crystal	symmetry	method	remark	formation energy [eV per atom]
TiMnSe4	C2/m, monoclinic	SevenNet-0 (machine-learned potential)	doubtful: it includes the strain energy of another functional's geometry	-0.7